When CH2C(C)CH2O* on Ru(10-15) is calculated with rev-vdW-DF2, the closest C(ads)–Ru(surf) contact is 2.03 Å, the closest O(ads)–Ru(surf) contact is 1.92 Å, the maximum C-C bond length within the adsorbate is 1.53 Å, the maximum C–H bond distance in the adsorbate is 1.11 Å and the d_C–O of the adsorbed species is 1.42 Å.